Simulation summary

We ran HSE06 hybrid DFT on Rb$_{2}$Mg$_{3}$GeP$_{4}$ (C222) and found that its calculated least direct gap is 2.02 eV and its calculated band gap with spin-orbit coupling is 1.64 eV.